* polar orthorhombic (Pca21) HfO2 with Nd on 6.25% of the cation sites and compensating vacancies on 1.56% of the O sites, (111) film at +2% biaxial strain, one quasi-random Hf30Nd2O63 cell, uniform polarization reversal with the polar and spacer layers swapping roles: HSE06 on r²SCAN+rVV10 geometries (remark: not checked against measurements; may be too low, as this method's own top may lie elsewhere; another path to the same state is lower) polarization switching barrier 36.5 meV per formula unit
* polar orthorhombic (Pca21) ZrO2 with Er on 6.25% of the cation sites and compensating vacancies on 1.56% of the O sites, (111) film at +2% biaxial strain, one quasi-random Zr30Er2O63 cell, uniform polarization reversal with oxygen crossing the cation planes, through Pbcm: LDA (remark: not checked against measurements) polarization switching barrier 152.5 meV per formula unit, energy of the switched state referenced to the as-built state, dopants staying on the same sites -3.0 meV per formula unit, P_s along c (ΔP/2) 70.2 μC/cm2
* polar Pca2₁ ZrO₂ with cation-site fractions of 12.5% La and 6.25% Mo, zero external stress, single Zr₂₆La₄Mo₂O₆₄ SQS cell, lowest-lying free (unconstrained) switching path found, 32-f.u. cell: LDA (remark: not checked against measurements; the path passes a structure below both polar states; its saddle is one of uniform reversal) polarization switching barrier 2.6 meV per formula unit
* polar o-phase of Hf₀.₅Zr₀.₅O₂ (Pca2_1) with Si substituting 3.12% of the cations and 3.12% of the O sites left vacant without charge compensation, fully relaxed, one Zr₁₆Hf₁₅SiO₆₂ SQS, uniform shift-across (SA) switching path through Pbcm, O passing through the cation planes: r²SCAN+rVV10 (remark: not checked against measurements) polarization switching barrier 140.3 meV per formula unit, energy of the switched state referenced to the as-built state, dopants staying on the same sites 30.8 meV per formula unit, P_s along c (ΔP/2) 68.6 μC/cm2
* polar orthorhombic (Pca21) ZrO2 with N on 3.12% of the anion sites and compensating vacancies on 1.56% of the O sites, (111) film at +2% biaxial strain, Zr32O61N2 cell, lowest unconstrained path found for polarization reversal in 32 formula units: HSE06 on r²SCAN+rVV10 geometries (remark: not checked against measurements; its saddle is one of uniform reversal) polarization switching barrier 17.8 meV per formula unit
* polar Pca2₁ HfO₂ with cation-site fractions of 3.12% Ba and 3.12% Mo, zero external stress, single Hf₃₀BaMoO₆₄ SQS cell, concerted ferroelectric switching via tetragonal geometry: PBEsol (remark: not checked against measurements) polarization switching barrier 51.4 meV per formula unit, energy of the switched state referenced to the as-built state, dopants staying on the same sites -12.4 meV per formula unit, P_s along c (ΔP/2) 52.5 μC/cm2
* o-ZrO₂ (Pca2₁, polar), (011) film, biaxial strain ε = -1%, uniform switching, tetragonal pathway: r²SCAN+rVV10 (remark: not checked against measurements) polarization switching barrier 41.3 meV per formula unit, P_s along c (ΔP/2) 55.9 μC/cm2, P_s along the film normal 39.9 μC/cm2
* cation-deficient wurtzite ZnO with 4.17% of cation sites vacant to compensate Al on 8.33% of cation sites, fully relaxed, one Zn₄₂Al₄O₄₈ SQS, uniform switching through the layered hexagonal (P6_3/mmc) structure: r²SCAN+rVV10 (remark: not checked against measurements) polarization switching barrier 82.5 meV per formula unit, energy of the switched state referenced to the as-built state, dopants staying on the same sites 0.1 meV per formula unit
* polar Pca2₁ Hf₀.₅Zr₀.₅O₂ with cation-site fractions of 9.38% Sc and 9.38% P, fully relaxed, one Hf₁₃Zr₁₃Sc₃P₃O₆₄ SQS, uniform shift-across (SA) switching path through Pbcm, O passing through the cation planes: r²SCAN+rVV10 (remark: not checked against measurements) polarization switching barrier 144.7 meV per formula unit, energy of the switched state referenced to the as-built state, dopants staying on the same sites -0.9 meV per formula unit, P_s along c (ΔP/2) 82.6 μC/cm2
* polar orthorhombic (Pca21) Hf0.5Zr0.5O2 with Mg on 6.25% of the cation sites and compensating vacancies on 3.12% of the O sites, (111) film at -2% biaxial strain, one quasi-random Hf15Zr15Mg2O62 cell, uniform polarization reversal with oxygen crossing the cation planes, through Pbcm: LDA (remark: not checked against measurements) polarization switching barrier 139.8 meV per formula unit, energy of the switched state referenced to the as-built state, dopants staying on the same sites 9.5 meV per formula unit, P_s along c (ΔP/2) 69.9 μC/cm2
* polar Pca2₁ Hf₀.₅Zr₀.₅O₂ containing Be on 3.12% of cation sites together with compensating O-site vacancies on 1.56% of O sites, (111) film, +2% biaxial strain, Zr₁₆Hf₁₅BeO₆₃ SQS cell, homogeneous polarization switching via the tetragonal phase: PBEsol (remark: not checked against measurements) polarization switching barrier 31.7 meV per formula unit, energy of the switched state referenced to the as-built state, dopants staying on the same sites 22.9 meV per formula unit, P_s along c (ΔP/2) 40.6 μC/cm2
* polar Pca2₁ ZrO₂ with cation-site fractions of 6.25% La and 6.25% Ta, biaxially strained (-2%) (001) film, single Zr₂₈La₂Ta₂O₆₄ SQS, coherent polarization reversal, O-crossing path through Pbcm (cation planes traversed): HSE06 on r²SCAN+rVV10 geometries (remark: not checked against measurements) polarization switching barrier 131.9 meV per formula unit
* calcium- and zirconium-codoped wurtzite AlN, with 8.33% and 8.33% of cation sites occupied, respectively, (0001)-oriented film at +3% epitaxial strain, biaxial, one Al₄₀Ca₄Zr₄N₄₈ special quasirandom structure, uniform switching through the hexagonal layered (h-BN-type) phase: r²SCAN+rVV10 (remark: not checked against measurements) polarization switching barrier 181.8 meV per formula unit, energy of the switched state referenced to the as-built state, dopants staying on the same sites 8.8 meV per formula unit, P_s along c (ΔP/2) 105.5 μC/cm2
* Pca2₁ Hf₀.₇₅Zr₀.₂₅O₂ with 3.12% Ge on the cation sites, stress-free cell, one SQS of composition Hf₂₃Zr₈GeO₆₄, uniform +P to -P reversal, polar ↔ spacer layers: r2SCAN (remark: not checked against measurements; another path to the same state is lower) polarization switching barrier 46.3 meV per formula unit
* polar orthorhombic (Pca21) Hf0.75Zr0.25O2 with Gd on 6.25% of the cation sites and compensating vacancies on 1.56% of the O sites, stress-free, one quasi-random Hf23Zr7Gd2O63 cell, lowest unconstrained path found for polarization reversal in 32 formula units: r²SCAN+rVV10 (remark: not checked against measurements) polarization switching barrier 47.0 meV per formula unit
* polar Pca2₁ HfO₂ containing Ba on 6.25% of cation sites together with compensating O-site vacancies on 3.12% of O sites, biaxially strained (+2%) (001) film, single Hf₃₀Ba₂O₆₂ SQS, coherent polarization reversal, O-crossing path through Pbcm (cation planes traversed): r2SCAN (remark: not checked against measurements) polarization switching barrier 160.2 meV per formula unit, energy of the switched state referenced to the as-built state, dopants staying on the same sites 0.0 meV per formula unit, P_s along c (ΔP/2) 68.3 μC/cm2